Simulation summary

At the r2SCAN+rVV10 level, a free-standing (211) slab of antipolar orthorhombic (Pbca) HfO2 with 3 cation layers (hkl relative to a 10.0 Å × 5.2 Å × 5.0 Å cell, unpassivated) (remark: not checked against measurements) shows a mean bond length in cation layer 1 (counted from the surface, mean of both faces) of 2.110 Å and a mean bond length in cation layer 2 (counted from the surface, mean of both faces) of 2.130 Å.
At the HISS level, a chromium-on-zirconium substitution in monoclinic ZrO2 [P2_1/c] (total magnetic moment 3 μB for q = -1 and 4 μB for q = -2) (remark: this method missed its lab check) shows a transition level above valence band (-1/-2) of 4.80 eV and a transition level below conduction band (-1/-2) of 1.34 eV.
According to PBEsol ΔSCF on r2SCAN+rVV10 geometries, a Sn atom (in C6H19N3Sn; bonded to 3 N, and to Si of the surface) of reacted Sn(NMe2)4 (split into C6H19N3Sn (with H from the slab, on Si) and C2H6N (on Si)) on Si(100)-(2×1), with one OH and one H on each dimer, and every OH on the same side of the row (coverage 0.85 per nm²) (remark: its lab check passed, but had no case like this; its calibration, in a metal, may not carry over; other products may be lower) has a core-level Sn 3d5/2 binding energy (from the vacuum level of the adsorbate-free surface, calibrated to one measured line) of 490.85 eV.
According to PBE0-D3(BJ)//ωB97X-D3(BJ), the gas-phase electron-impact dissociative ionization YCl3(C2H4) + e⁻ → Cl⁺ + YCl2(C2H4) + 2e⁻ (remark: not checked against measurements) has a thermochemical threshold energy at 0 K of 17.60 eV.